Relaxed structures from a DFT study of these cases:
- an O vacancy with added F near the interface of Al2O3 on Ge(001)
- an O vacancy near the interface of Al2O3 on Ge(001)

They can include metastable forms and reference structures, such as a clean host or a free molecule. Learned potentials proposed many of the starting structures, and made any amorphous part.

A periodic cell (Al52FGe96H4O89, charge -1), relaxed in r2SCAN:
242
Lattice="11.3521 0 0 0 11.3521 0 0.9681 0.4424 29.8057" pbc="T T T"
O 8.525 8.746 0.079
Ge 5.045 10.557 0.439
Ge 2.075 1.956 0.518
Ge 4.409 4.228 0.47
Ge 7.492 1.417 0.693
Ge 10.617 4.869 0.749
Ge 1.093 6.538 0.813
Ge 7.474 7.438 0.837
Ge 9.887 9.704 0.876
Ge 3.376 0.313 1.889
Ge 5.995 2.934 1.912
Ge 0.329 3.028 1.932
Ge 3.103 5.74 1.951
Ge 5.862 8.794 2
Ge 8.872 5.85 2.109
Ge 0.261 8.471 2.069
Ge 8.799 0.064 2.194
Ge 1.787 10.111 3.223
Ge 4.5 7.24 3.344
Ge 10.322 1.541 3.396
Ge 7.371 4.395 3.374
Ge 4.672 1.584 3.497
Ge 1.801 4.301 3.468
Ge 10.223 7.224 3.627
Ge 7.377 9.993 3.553
Ge 0.405 0.123 4.786
Ge 8.843 2.962 4.79
Ge 5.972 5.838 4.791
Ge 3.12 8.672 4.771
Ge 6.025 0.124 4.914
Ge 3.209 2.937 4.903
Ge 0.357 5.741 4.875
Ge 8.814 8.638 4.984
Ge 4.569 10.038 6.245
Ge 1.792 1.507 6.285
Ge 7.468 1.548 6.285
Ge 10.269 4.344 6.26
Ge 4.605 4.408 6.269
Ge 1.744 7.229 6.252
Ge 7.39 7.182 6.31
Ge 10.302 10.09 6.264
Ge 8.899 0.141 7.708
Ge 0.35 2.94 7.672
Ge 6.033 2.974 7.68
Ge 3.178 5.815 7.68
Ge 8.853 5.759 7.68
Ge 0.328 8.634 7.684
Ge 5.982 8.634 7.685
Ge 3.202 11.442 7.696
Ge 4.626 1.525 9.111
Ge 10.324 1.546 9.123
Ge 1.768 4.369 9.112
Ge 7.466 4.351 9.113
Ge 4.588 7.218 9.106
Ge 10.265 7.185 9.109
Ge 1.774 10.037 9.085
Ge 7.44 10.044 9.095
Ge 3.183 2.92 10.535
Ge 8.895 2.943 10.527
Ge 6.03 5.788 10.472
Ge 3.151 8.613 10.506
Ge 8.836 8.598 10.525
Ge 0.429 11.496 10.501
Ge 6.067 11.478 10.548
Ge 0.345 5.784 10.555
Ge 10.338 10.061 11.816
Ge 4.638 4.376 11.877
Ge 4.545 10.059 11.881
Ge 1.79 1.507 12.042
Ge 7.514 1.551 11.985
Ge 10.312 4.315 11.986
Ge 1.774 7.218 11.983
Ge 7.4 7.161 11.963
Ge 6 2.949 13.33
Ge 3.129 5.65 13.309
Ge 5.909 8.623 13.282
Ge 11.668 8.713 13.334
Ge 9.017 11.419 13.308
Ge 8.862 5.732 13.369
Ge 3.326 11.503 13.447
Ge 11.785 2.983 13.492
Ge 7.437 10.031 14.541
Ge 4.524 7.11 14.705
Ge 10.252 7.258 14.702
Ge 7.525 4.215 14.832
Ge 1.795 10.068 14.827
Ge 10.377 1.463 14.932
Ge 4.574 1.725 14.918
Ge 2.107 4.111 14.972
Ge 6.604 0.561 15.77
Ge 0.516 5.802 15.755
Ge 6.281 5.965 15.992
Ge 8.578 8.512 16.011
Ge 8.406 2.259 16.135
Ge 2.839 8.275 16.128
Ge 0.558 11.526 16.494
O 7.432 7.211 16.689
O 1.507 7.071 16.811
H 11.062 5.244 16.961
H 6.443 11.441 17.219
F 1.511 1.78 17.33
O 9.062 9.459 17.374
O 5.906 2.987 17.486
O 3.529 9.101 17.479
Ge 4.406 1.718 17.612
O 5.721 5.832 17.727
O 3.506 3.361 17.93
O 8.644 2.392 17.978
O 11.591 10.85 18.034
O 6.431 9.16 18.2
Al 5.069 4.302 18.48
Al 0.931 6.754 18.535
Al 6.561 7.343 18.514
Al 1.8 3.181 18.568
Al 4.737 9.169 18.678
O 1.644 5.112 18.834
Al 6.99 2.477 18.898
O 11.351 3.111 18.971
Al 8.289 9.368 18.965
O 1.22 8.28 19.244
O 5.692 1.326 19.295
O 10.683 6.229 19.315
O 8.077 7.58 19.399
Al 11.641 9.725 19.397
Al 9.819 2.264 19.498
O 5.016 7.676 19.576
O 6.548 3.992 19.727
O 4.295 4.854 19.947
O 9.992 9.174 19.851
O 4.412 10.407 19.912
Al 11.134 4.617 20.021
O 7.657 10.683 20.017
Al 5.977 11.272 20.232
O 8.054 1.912 20.264
O 2.379 3.052 20.294
Al 9.719 7.441 20.323
Al 2.611 4.945 20.384
O 10.22 0.736 20.535
O 9.69 3.772 20.651
O 1.309 10.704 20.675
O 2.878 6.602 21.117
Al 3.047 10.481 21.079
Al 5.587 4.451 21.177
Al 8.511 0.337 21.312
O 0.955 5.019 21.306
Al 4.454 7.481 21.25
Al 8.319 3.147 21.544
Al 11.574 0.453 21.635
O 5.598 6.154 21.749
O 11.091 7.435 21.722
O 8.721 6.959 21.816
Al 2.673 2.395 21.894
Al 1.312 6.673 21.922
O 3.402 0.656 22.013
O 3.482 9.006 21.996
O 6.223 11.547 21.985
O 4.555 3.273 22.083
O 6.235 8.555 22.109
O 0.919 1.89 22.345
O 7.203 4.226 22.338
Al 7.025 7.012 22.293
O 8.731 1.708 22.527
O 8.471 10.374 22.66
Al 4.866 0.622 23.059
Al 9.977 7.113 23.056
Al 6.737 9.897 23.117
O 11.234 10.893 23.141
O 2.538 3.265 23.504
O 1.638 6.765 23.589
Al 4.263 3.464 23.824
Al 3.828 9.081 23.751
O 5.081 10.398 23.864
O 7.362 6.455 23.96
Al 9.723 10.263 23.964
Al 0.853 2.699 24.053
Al 7.077 4.598 24.104
Al 8.819 1.849 24.243
O 10.335 5.796 24.232
O 9.939 8.466 24.181
O 4.789 1.832 24.327
O 10.252 2.898 24.416
O 4.408 7.613 24.383
O 5.273 4.782 24.528
Al 1.014 10.921 24.547
O 7.337 2.771 24.578
O 2.557 10.028 24.631
Al 12.084 5.939 24.72
O 7.116 9.141 24.84
O 8.989 11.592 24.979
O 1.284 1.239 25.053
O 0.832 4.251 25.175
Al 9.901 4.404 25.39
Al 4.88 6.358 25.436
Al 7.624 7.486 25.375
O 11.184 10.073 25.572
O 8.124 4.719 25.676
Al 10.688 8.264 25.94
Al 5.143 1.475 26.064
O 11.983 6.98 26.149
O 6.551 0.39 26.188
Al 7.273 3.249 26.34
Al 6.399 9.984 26.284
O 9.021 7.645 26.421
Al 3.215 10.146 26.36
O 3.696 0.578 26.46
O 6.32 6.898 26.468
O 2.744 3.1 26.639
O 3.75 5.881 26.711
Al 8.371 11.694 26.732
Al 2.099 1.445 26.757
O 5.62 2.992 26.822
O 8.471 2.158 26.949
O 4.853 9.6 26.949
Al 0.888 3.846 26.954
O 10.424 4.055 27.044
O 2.731 8.506 26.955
O 1.669 10.974 27.219
Al 2.121 6.832 27.268
O 7.9 9.972 27.328
Al 11.245 10.579 27.433
O 11.919 2.175 27.488
Al 3.455 4.344 27.602
O 9.968 11.754 27.558
O 10.694 8.916 27.652
Al 10.12 2.281 27.769
O 1.761 5.086 27.858
Al 8.966 8.676 27.959
Al 6.389 6.826 28.277
Al 3.866 8.613 28.423
O 6.247 5.184 28.858
O 7.991 7.461 28.906
H 5.569 10.497 28.898
O 2.598 1.365 28.982
O 2.541 7.322 28.967
Al 2.12 11.045 28.989
O 5.234 7.789 29.058
H 11.001 5.035 29.184
O 11.755 10.799 29.297
O 9.625 2.591 29.443
O 3.958 3.772 29.35
O 3.285 9.924 29.437
O 7.342 0.73 29.669

A periodic cell (Al52FGe96H4O89, charge -1), relaxed in r2SCAN:
242
Lattice="11.3521 0 0 0 11.3521 0 0.9681 0.4424 29.8057" pbc="T T T"
O 8.536 8.732 0.083
Ge 2.082 1.967 0.507
Ge 4.406 4.222 0.471
Ge 5.054 10.558 0.452
Ge 7.493 1.412 0.7
Ge 10.618 4.865 0.752
Ge 1.092 6.534 0.813
Ge 7.475 7.431 0.852
Ge 9.895 9.702 0.877
Ge 3.375 0.313 1.886
Ge 5.991 2.923 1.918
Ge 0.33 3.02 1.927
Ge 3.102 5.733 1.951
Ge 5.866 8.791 2.013
Ge 8.873 5.838 2.115
Ge 0.266 8.464 2.072
Ge 8.8 0.054 2.196
Ge 1.795 10.099 3.223
Ge 4.503 7.228 3.344
Ge 10.328 1.529 3.391
Ge 7.374 4.381 3.378
Ge 4.67 1.572 3.507
Ge 1.802 4.289 3.468
Ge 10.227 7.214 3.631
Ge 7.387 9.982 3.562
Ge 0.406 0.105 4.775
Ge 8.846 2.943 4.788
Ge 5.972 5.823 4.789
Ge 3.123 8.653 4.771
Ge 6.028 0.106 4.922
Ge 3.205 2.927 4.914
Ge 0.359 5.724 4.88
Ge 8.82 8.624 4.995
Ge 4.575 10.009 6.248
Ge 1.784 1.48 6.283
Ge 7.477 1.529 6.288
Ge 10.27 4.319 6.263
Ge 4.61 4.397 6.274
Ge 1.752 7.209 6.257
Ge 7.391 7.162 6.309
Ge 10.314 10.08 6.266
Ge 8.901 0.114 7.713
Ge 0.339 2.9 7.681
Ge 6.036 2.952 7.676
Ge 8.852 5.738 7.675
Ge 3.18 5.794 7.693
Ge 0.336 8.617 7.678
Ge 5.984 8.603 7.697
Ge 3.205 11.418 7.686
Ge 4.629 1.497 9.098
Ge 1.774 4.317 9.102
Ge 7.469 4.324 9.113
Ge 4.598 7.189 9.136
Ge 10.271 7.166 9.087
Ge 1.794 10.009 9.083
Ge 7.447 10.014 9.098
Ge 10.314 1.508 9.156
Ge 3.184 2.864 10.537
Ge 0.342 5.736 10.503
Ge 6.04 5.738 10.497
Ge 3.165 8.6 10.534
Ge 8.842 8.565 10.511
Ge 0.447 11.447 10.509
Ge 6.055 11.452 10.538
Ge 8.873 2.924 10.557
Ge 10.347 10.004 11.804
Ge 4.614 4.327 11.899
Ge 1.763 7.15 11.93
Ge 4.572 10.061 11.93
Ge 7.476 1.502 12.012
Ge 10.329 4.296 11.967
Ge 7.411 7.133 11.961
Ge 1.788 1.485 12.069
Ge 3.132 5.636 13.307
Ge 5.936 8.593 13.297
Ge 11.691 8.604 13.278
Ge 9.084 11.449 13.267
Ge 5.986 2.959 13.425
Ge 8.868 5.681 13.35
Ge 11.741 2.932 13.488
Ge 3.145 11.32 13.529
Ge 7.605 9.928 14.454
Ge 4.524 7.105 14.711
Ge 10.33 7.124 14.684
Ge 4.839 1.275 14.861
Ge 2.153 4.011 14.896
Ge 7.562 4.197 14.877
Ge 1.544 9.987 14.916
Ge 10.542 1.273 14.967
Ge 6.886 0.383 15.829
Ge 0.594 5.674 15.796
Ge 6.295 5.976 15.998
Ge 8.669 8.405 15.995
Ge 8.58 2.235 16.06
Ge 2.792 8.259 16.094
Ge 10.932 10.533 16.447
O 7.454 7.211 16.695
O 1.513 6.997 16.839
H 11.105 5.103 16.968
H 6.586 11.263 17.237
Ge 4.582 2.106 17.303
O 6.022 3.29 17.366
O 3.511 9.062 17.45
O 9.022 9.376 17.415
O 5.687 5.956 17.74
O 8.69 2.428 17.928
F 2.071 1.568 17.954
O 3.624 3.489 17.961
O 11.465 10.79 18.089
O 6.381 9.182 18.191
Al 5.104 4.47 18.542
Al 6.531 7.403 18.522
Al 0.934 6.752 18.562
Al 1.885 3.102 18.682
Al 4.682 9.183 18.673
O 5.632 1.379 18.833
Al 7.037 2.598 18.771
O 1.638 5.107 18.89
O 11.402 3.078 18.991
Al 8.26 9.372 19.018
O 10.668 6.229 19.314
O 1.188 8.276 19.287
O 8.027 7.589 19.437
Al 9.84 2.251 19.472
Al 11.598 9.719 19.458
O 4.988 7.731 19.618
O 6.502 4.017 19.73
O 4.358 10.515 19.823
O 9.934 9.167 19.912
O 7.58 10.752 19.933
Al 11.157 4.61 19.999
O 4.284 4.937 20.001
Al 5.909 11.429 20.011
O 7.97 1.971 20.19
Al 9.697 7.424 20.335
O 2.437 3.124 20.381
Al 2.594 4.987 20.441
O 10.129 0.766 20.556
O 9.675 3.78 20.593
O 1.265 10.725 20.707
Al 3.024 10.543 21.047
Al 5.56 4.472 21.221
O 2.847 6.641 21.164
Al 8.29 0.417 21.315
O 0.918 5.045 21.337
Al 4.426 7.502 21.274
Al 8.285 3.196 21.485
Al 11.503 0.486 21.627
O 6.206 0.561 21.693
O 11.063 7.467 21.746
O 5.558 6.17 21.793
O 8.714 6.914 21.821
Al 2.645 2.4 21.944
Al 1.274 6.699 21.948
O 3.397 0.698 21.993
O 3.504 9.069 21.959
O 4.569 3.278 22.123
O 6.271 8.536 22.134
O 7.195 4.277 22.329
Al 7.023 6.975 22.293
O 0.889 1.908 22.354
O 8.66 1.775 22.498
O 8.353 10.443 22.69
Al 4.953 0.753 22.918
Al 9.949 7.131 23.072
O 11.191 10.923 23.141
Al 6.767 9.764 23.243
O 2.524 3.278 23.534
O 1.619 6.792 23.611
Al 3.868 9.183 23.706
O 5.171 10.495 23.693
Al 4.25 3.481 23.86
Al 9.686 10.304 23.947
O 7.361 6.467 23.975
Al 0.824 2.717 24.064
Al 7.062 4.615 24.113
Al 8.794 1.883 24.216
O 9.874 8.506 24.179
O 4.806 1.843 24.306
O 10.313 5.828 24.256
O 10.229 2.921 24.408
O 4.428 7.714 24.381
O 5.254 4.824 24.53
Al 1.008 10.943 24.53
O 7.323 2.804 24.586
O 2.589 10.088 24.606
Al 12.063 5.961 24.735
O 7.091 9.113 24.921
O 8.978 11.63 24.972
O 1.261 1.258 25.058
O 12.152 4.27 25.181
Al 9.891 4.42 25.399
Al 4.858 6.417 25.422
Al 7.63 7.45 25.42
O 11.199 10.079 25.564
O 8.112 4.745 25.692
Al 10.677 8.293 25.943
Al 5.148 1.476 26.039
O 11.962 7.003 26.16
O 6.552 11.739 26.198
O 3.694 0.597 26.447
Al 7.262 3.272 26.355
O 9.027 7.65 26.448
Al 6.411 9.988 26.367
Al 3.205 10.166 26.358
O 6.301 6.898 26.485
O 2.734 3.126 26.624
O 3.723 5.913 26.684
Al 8.372 11.721 26.734
Al 2.1 1.466 26.76
O 5.604 2.998 26.805
O 8.455 2.18 26.967
Al 0.879 3.863 26.96
O 2.715 8.53 26.951
O 4.839 9.617 26.956
O 10.412 4.066 27.052
O 1.67 10.995 27.218
Al 2.105 6.856 27.266
O 7.919 9.993 27.363
Al 11.25 10.6 27.428
O 9.977 0.427 27.538
O 11.92 2.196 27.498
Al 3.447 4.37 27.588
O 10.695 8.943 27.652
Al 10.117 2.298 27.777
O 1.754 5.107 27.854
Al 8.978 8.686 27.992
Al 6.379 6.829 28.294
Al 3.847 8.625 28.428
O 6.249 5.185 28.863
O 7.981 7.469 28.916
H 5.572 10.485 28.918
O 2.606 1.38 28.966
O 2.526 7.34 28.964
Al 2.116 11.063 28.991
O 5.217 7.797 29.053
H 11 5.034 29.188
O 3.955 3.788 29.333
O 11.752 10.816 29.297
O 3.276 9.939 29.441
O 9.627 2.591 29.453
O 7.349 0.725 29.666

A periodic cell (Al52FGe96H4O89, charge +1), relaxed in r2SCAN:
242
Lattice="11.3521 0 0 0 11.3521 0 0.9681 0.4424 29.8057" pbc="T T T"
O 8.533 8.721 0.09
Ge 2.074 1.955 0.515
Ge 4.4 4.212 0.473
Ge 5.043 10.547 0.457
Ge 7.489 1.405 0.7
Ge 10.615 4.856 0.757
Ge 1.088 6.527 0.815
Ge 7.47 7.423 0.85
Ge 9.891 9.694 0.875
Ge 3.373 0.309 1.897
Ge 5.99 2.92 1.922
Ge 0.332 3.02 1.941
Ge 3.103 5.731 1.95
Ge 5.866 8.785 2.016
Ge 8.873 5.836 2.121
Ge 0.265 8.461 2.073
Ge 8.802 0.051 2.197
Ge 1.792 10.097 3.23
Ge 4.503 7.224 3.349
Ge 10.327 1.526 3.398
Ge 7.373 4.379 3.384
Ge 4.67 1.571 3.512
Ge 1.806 4.293 3.474
Ge 10.228 7.214 3.634
Ge 7.387 9.981 3.562
Ge 0.408 0.11 4.792
Ge 8.85 2.946 4.793
Ge 5.976 5.825 4.798
Ge 3.126 8.656 4.776
Ge 6.034 0.108 4.922
Ge 3.209 2.93 4.918
Ge 0.363 5.728 4.881
Ge 8.82 8.625 4.996
Ge 4.582 10.015 6.249
Ge 1.792 1.494 6.297
Ge 7.481 1.531 6.292
Ge 10.277 4.326 6.265
Ge 4.613 4.398 6.282
Ge 1.755 7.212 6.26
Ge 7.397 7.166 6.319
Ge 10.311 10.077 6.275
Ge 8.906 0.123 7.723
Ge 0.347 2.922 7.692
Ge 6.049 2.96 7.683
Ge 8.865 5.743 7.681
Ge 3.188 5.804 7.699
Ge 0.342 8.62 7.687
Ge 5.988 8.612 7.702
Ge 3.22 11.428 7.69
Ge 4.646 1.508 9.108
Ge 1.781 4.345 9.121
Ge 7.485 4.33 9.117
Ge 4.607 7.195 9.141
Ge 10.281 7.168 9.103
Ge 1.807 10.017 9.075
Ge 7.447 10.024 9.109
Ge 10.325 1.521 9.156
Ge 3.209 2.895 10.537
Ge 6.06 5.75 10.494
Ge 0.361 5.77 10.547
Ge 3.167 8.611 10.53
Ge 8.847 8.571 10.521
Ge 0.469 11.463 10.496
Ge 8.89 2.93 10.563
Ge 6.075 11.471 10.564
Ge 10.367 10.032 11.787
Ge 4.632 4.356 11.9
Ge 4.576 10.058 11.922
Ge 1.803 1.508 12.043
Ge 7.501 1.528 12.037
Ge 10.326 4.313 11.982
Ge 7.419 7.14 11.97
Ge 1.78 7.206 11.979
Ge 3.158 5.67 13.312
Ge 5.945 8.604 13.297
Ge 11.645 8.654 13.323
Ge 9.098 11.422 13.275
Ge 6.004 2.989 13.427
Ge 8.881 5.707 13.376
Ge 0.467 2.997 13.473
Ge 3.21 11.396 13.504
Ge 7.634 9.9 14.46
Ge 4.563 7.106 14.723
Ge 10.341 7.14 14.735
Ge 4.902 1.28 14.855
Ge 10.466 1.458 14.913
Ge 2.208 4.044 14.909
Ge 7.564 4.22 14.886
Ge 1.729 9.96 14.88
Ge 6.915 0.34 15.838
Ge 0.624 5.681 15.791
Ge 6.323 5.99 16.024
Ge 8.699 8.431 16.045
Ge 8.512 2.256 16.113
Ge 2.854 8.222 16.153
Ge 0.561 11.488 16.514
O 7.483 7.216 16.708
O 1.55 6.999 16.832
H 11.133 5.111 16.963
H 6.588 11.232 17.24
Ge 4.659 2.061 17.289
F 1.657 1.742 17.427
O 6.021 3.288 17.358
O 9.052 9.484 17.369
O 3.48 9.141 17.475
O 5.692 5.949 17.746
O 8.675 2.436 17.949
O 3.596 3.345 17.964
O 11.533 10.878 18.057
O 6.366 9.184 18.161
Al 5.088 4.448 18.534
Al 6.535 7.418 18.542
Al 1.807 3.15 18.609
Al 0.937 6.741 18.559
Al 4.684 9.19 18.685
O 5.66 1.351 18.807
Al 7.036 2.599 18.803
O 1.658 5.085 18.825
O 11.35 3.089 18.988
Al 8.305 9.405 18.977
O 1.192 8.297 19.207
O 10.677 6.225 19.31
O 8.058 7.627 19.403
Al 11.62 9.736 19.418
Al 9.807 2.246 19.52
O 4.987 7.729 19.611
O 6.473 4.011 19.718
O 4.353 10.523 19.824
O 9.971 9.187 19.867
O 7.584 10.745 19.924
Al 11.103 4.605 20.024
O 4.254 4.903 19.973
Al 5.915 11.413 20.017
O 7.964 1.971 20.211
O 2.388 3.057 20.305
Al 9.706 7.444 20.331
Al 2.573 4.954 20.412
O 10.123 0.749 20.546
O 9.648 3.774 20.633
O 1.268 10.729 20.672
O 2.827 6.63 21.112
Al 3.021 10.533 21.061
Al 5.537 4.457 21.218
Al 8.27 0.389 21.341
O 0.922 5.02 21.302
Al 4.412 7.495 21.273
Al 8.273 3.171 21.537
Al 11.492 0.467 21.629
O 6.201 0.565 21.687
O 11.062 7.445 21.73
O 5.546 6.157 21.761
O 8.703 6.92 21.799
Al 2.62 2.391 21.914
Al 1.275 6.674 21.942
O 3.387 0.69 21.986
O 3.486 9.05 21.953
O 4.513 3.279 22.095
O 6.25 8.518 22.125
O 0.867 1.897 22.334
O 7.156 4.252 22.327
Al 7.009 6.959 22.289
O 8.658 1.741 22.516
O 8.339 10.414 22.69
Al 4.942 0.738 22.919
Al 9.937 7.114 23.065
O 11.187 10.894 23.13
Al 6.755 9.73 23.254
O 2.493 3.268 23.509
O 1.631 6.744 23.597
Al 3.856 9.165 23.708
O 5.16 10.477 23.678
Al 4.217 3.472 23.849
O 7.354 6.447 23.963
Al 9.683 10.282 23.954
Al 0.805 2.703 24.059
Al 7.04 4.598 24.119
Al 8.784 1.862 24.24
O 10.309 5.808 24.238
O 9.87 8.484 24.171
O 4.793 1.84 24.292
O 10.217 2.907 24.402
O 4.421 7.692 24.367
O 5.231 4.811 24.515
Al 0.999 10.922 24.529
O 7.312 2.791 24.584
O 2.58 10.068 24.603
Al 12.059 5.94 24.731
O 7.076 9.087 24.925
O 1.25 1.24 25.043
O 8.969 11.604 24.973
O 12.139 4.251 25.181
Al 9.882 4.408 25.398
Al 4.84 6.401 25.421
Al 7.618 7.422 25.422
O 11.183 10.063 25.557
O 8.1 4.735 25.688
Al 10.669 8.274 25.943
Al 5.138 1.466 26.032
O 11.958 6.987 26.149
O 6.541 11.723 26.19
O 3.683 0.584 26.435
Al 7.253 3.26 26.358
O 9.017 7.632 26.444
Al 6.4 9.972 26.371
Al 3.194 10.152 26.359
O 6.287 6.875 26.483
O 2.726 3.112 26.617
Al 2.087 1.452 26.74
O 3.709 5.897 26.685
Al 8.361 11.701 26.736
O 5.594 2.987 26.802
O 8.451 2.162 26.951
Al 12.22 3.849 26.96
O 2.705 8.515 26.953
O 4.827 9.604 26.962
O 10.401 4.052 27.051
O 1.661 10.983 27.214
Al 2.096 6.84 27.267
O 7.906 9.977 27.366
Al 11.239 10.586 27.427
O 9.964 0.409 27.542
O 11.911 2.178 27.488
Al 3.437 4.353 27.588
O 10.686 8.927 27.65
Al 10.109 2.282 27.772
O 1.744 5.09 27.86
Al 8.969 8.669 27.986
Al 6.368 6.816 28.295
Al 3.839 8.614 28.431
O 6.24 5.172 28.866
O 7.973 7.457 28.921
H 5.557 10.475 28.924
O 2.594 1.37 28.981
O 2.518 7.326 28.968
Al 2.108 11.053 28.987
O 5.209 7.785 29.06
H 10.991 5.013 29.198
O 3.946 3.773 29.347
O 11.744 10.803 29.296
O 9.617 2.58 29.449
O 3.265 9.927 29.447
O 7.336 0.717 29.682
